First-principles data

DFT (PBEsol) gives α-Sn [Fd-3m] a lattice constant a of 6.530 Å. When it is measured, a = 6.489 Å (α, diamond, below 13 C).

DFT (PBEsol) gives HfO₂ (hafnium oxide) [#137] (with -3% equibiaxial strain applied parallel to (001)) a lattice constant a of 3.446 Å and a lattice constant c of 5.210 Å.